## GeBi2Po4 in R-3m, rhombohedral
r2SCAN+rVV10 shifted to the HSE06 gap results
refractive index extrapolated to infinite wavelength: 7.68
ε_inf: 59.0
refractive index at 589 nm: 2.60
optical anisotropy Δn in the long-wavelength limit: 0.225
refractive-index anisotropy at 589 nm: 0.554
direct-transition absorption onset at α = 1 × 10⁴ cm⁻¹: 0.58 eV

## InSnCl3 in R-3, rhombohedral
r2SCAN with spin–orbit coupling results
energy separation of the spin-split valence bands: 0.00 meV
k-linear spin-splitting coefficient of the valence band: 0.00 eV Å
spin-orbit-induced spin splitting in the conduction band: 0.00 meV
conduction-band spin-splitting coefficient α: 0.00 eV Å

## C11H18N2O3S2 in P-1, triclinic
r2SCAN+rVV10 results
atomic volume: 9 Å3/atom

## C8H14N2O7 in P-1, triclinic
r2SCAN+rVV10 results
calculated band gap Eg: 4.7 eV

## Tl3PbI5 in P212121, orthorhombic
r2SCAN+rVV10 results
effective hole mass parallel to b: 1.8 m₀
c-axis hole effective mass: 2.3 m₀
a-axis hole mass mh,a: 5.4 m₀

## YScCu2 in P4/mmm, tetragonal
r2SCAN results
remark: metallic, and in good metals electrons carry most of the heat
carrier thermal conductivity at 300 K according to the Wiedemann–Franz law: 31 W/m·K
Pugh's ratio B/G: 2.16
longitudinal sound velocity vL: 4.85 km s⁻¹
shear-wave speed cs: 2.60 km s⁻¹
mean sound velocity vm: 2.90 km s⁻¹
Debye temperature θD: 325 K
minimum lattice thermal conductivity κ_min: 0.79 W/m·K

## CoAm2O4 in P-1, triclinic
r2SCAN+U results
net spin moment: 1.3 μB/atom

## Cu5Zn4Ga in P4/mmm
r2SCAN results
free-carrier plasma frequency: 8.54 eV
r.m.s. Fermi speed: 12.6 ×10⁵ m/s
ρλ: 8.70 ×10⁻¹⁶ Ω m²
plasma frequency along the direction where it is lowest: 8.00 eV
maximum plasma energy ħω_p: 8.80 eV
resistivity–mean free path product along the best axis: 8.13 ×10⁻¹⁶ Ω m²

## LaMnInSe3 in Cmcm, orthorhombic
r2SCAN+rVV10 results
electron band mass: 4.30 m₀

## Fe4Rh2GaSi in P-4m2, tetragonal
r2SCAN results
average imaginary part of the interband relative permittivity (800–2500 nm): 22

## Cs2OsI2Cl4 in I4/mmm
HSE06 results
calculated Eg^dir: 1.43 eV

## SmPdAs in P63mc, hexagonal
r2SCAN results
average Bader charge of Sm: 1.69 e
average Bader charge of Pd: -0.72 e
average Bader charge of As: -0.97 e

## Ta6NbPd in Cmmm, orthorhombic
r2SCAN results
interband ε2 at 3 eV: 13
interband ε2 at 5 eV: 14

## W4O4(PO4)5 in Cc, monoclinic
HSE06 results
largest absolute integrated magnetization in any W atomic sphere: 0.33 Bohr magnetons

## SrEuAuSb in F-43m, cubic
r2SCAN+rVV10 shifted to the HSE06 gap results
coefficient of direct absorption for 589 nm light: 80 per μm
ideal solar cell efficiency for a 0.5 μm thick absorber with direct absorption only: 12.3 %

## C16H15F3N2S in P-1, triclinic
r2SCAN+rVV10 results
hole effective mass mh* at 19° to the [110] axis: 3.1 m₀
hole effective mass mh* at 15° to the [1−10] axis: 14 m₀

## Sr8PdGe2 in C2/m, monoclinic
r2SCAN results
atomic volume: 37 Å3/atom

## YbHg in Pm-3m
r2SCAN results
free-carrier plasma frequency: 4.72 eV
r.m.s. Fermi speed: 4.82 ×10⁵ m/s
ρλ: 12.1 ×10⁻¹⁶ Ω m²

## Ra2NiBr6 in P21/c
r2SCAN+U+rVV10 results
convex hull distance ΔE_hull: 13 meV atom⁻¹
crystal density: 5.96 g cm⁻³
heat of formation with spin-orbit effects included: -1.877 eV/atom

## CoCuGe in P4/nmm, tetragonal
r2SCAN results
interband ε2 at 3 eV: 11
interband ε2 at 5 eV: 7.8

## Ba6Sn2P in P21/c
r2SCAN results
number of electrons outside the atoms per formula unit: 0.37

## MgZr3Zn4 in I4/mmm, tetragonal
r2SCAN results
CIE L*: 78
CIE 1976 a* coordinate: -1
CIE b*: 1
CIELAB chroma C*: 2

## Ca3N in P63/mcm, hexagonal
r2SCAN+rVV10 results
N quadrupolar coupling magnitude: 1.30 MHz
highest nuclear quadrupole resonance frequency of nitrogen: 0.972 MHz

## La3NiPt3 in Imm2, orthorhombic
r2SCAN results
ε1 at 633 nm: 1.2
absorptive part ε2 of the complex permittivity for 633 nm light: 17

## AgAuZn4 in F-43m, cubic
r2SCAN results
atomic volume: 15 Å3/atom

## Mo15N16 in Cm, monoclinic
r2SCAN results
atomic volume: 10 Å3/atom

## YBiOSe2 in P4/nmm, tetragonal
r2SCAN+rVV10 results
convex hull distance ΔE_hull: 56 meV atom⁻¹
cohesive energy: 4.93 eV/atom
crystal density: 6.71 g cm⁻³
heat of formation with spin-orbit effects included: -1.851 eV/atom

## CaVMoO6 in Cc, monoclinic
r2SCAN+U results
EFG Vzz (Ca): 1.17 ×10²¹ V/m²
ηQ(Ca): 0.64
Ca quadrupolar coupling magnitude: 1.15 MHz
highest nuclear quadrupole resonance frequency of calcium: 0.237 MHz
EFG Vzz (V): 5.34 ×10²¹ V/m²
ηQ(V): 0.14

## Mo2Ga in I4/mmm, tetragonal
r2SCAN results
Ga quadrupolar coupling magnitude: 20.0 MHz
highest nuclear quadrupole resonance frequency of gallium: 9.98 MHz

## (PCl4)(ICl2) in P-421m, tetragonal
r2SCAN+rVV10 results
EFG Vzz (P): 0.084 ×10²¹ V/m²
ηQ(P): 0.00
EFG Vzz (I): 177 ×10²¹ V/m²
ηQ(I): 0.01
I quadrupolar coupling magnitude: 2946 MHz
highest nuclear quadrupole resonance frequency of iodine: 884 MHz

## Y6NpO12 in R-3
r2SCAN results
net magnetization: 0.044 T

## La2ScNi3Ge4 in P-4m2
r2SCAN results
Ni 3d orbital occupancy per atom: 8.9
centroid of the occupied Ni 3d PDOS (EF = 0): -1.86 eV
Ge 4s orbital occupancy per atom: 1.4
centroid of the occupied Ge 4s PDOS (EF = 0): -8.59 eV
Ge 4p orbital occupancy per atom: 3.1
centroid of the occupied Ge 4p PDOS (EF = 0): -2.73 eV